- Hf₃Zr₃CoGa₂ (space group No. 189): r2SCAN ΔEf -0.4 eV atom⁻¹